Calculated properties

second transition state in the aqueous cleavage of the Hf-O bond of Hf(OH)3-OY(OH)2(H2O) (a cluster model of doped or mixed HfO2) by HCl, 3 further explicit waters, etchant at 1 mol/L, its parts already together, a path on which the metal first binds the new group; at this point: Hf-O breaks by ωB97M-V/SMD//B3LYP-D4 => Wiberg bond order between the central Hf and the leaving O 0.07